Calculated properties

With HSE06//r2SCAN+rVV10, we obtain for bare AlN(10-10) (remark: a thin slab's edges, which may be those of its other face) an energy of the top of the valence band relative to the vacuum level of -6.30 eV and a vacuum-aligned conduction band minimum of -2.42 eV.
With r2SCAN+rVV10, we obtain for one Rh atom adsorbed on (2×1)-O/W(110) with 1/2 ML O at 3-fold hollow sites (including any reaction with the surface) (remark: this method missed its lab check; it reacts with the surface, and a lower structure may well be missing) a binding energy relative to the free atom (positive = bound) of 5.13 eV.
With rev-vdW-DF2, we obtain for the elementary step MoCl5* → MoCl4* + Cl* on Zn-covered Mo(110) with 14.3 preadsorbed Zn atoms per nm² (1.12 nm² cell) (remark: this method missed its lab check on clean surfaces' barriers; the clean surface's value is doubtful) a TS energy shift, covered minus clean surface, gas-referenced of 3.75 eV.
With r2SCAN+rVV10, we obtain for Ni/m-HfO2(-111) (single adatom, clean surface) (unreacted with the surface) (remark: this method missed its lab check; rests on an intact structure that is metastable against reacting with the surface) a binding energy relative to the free atom (positive = bound) of 2.17 eV.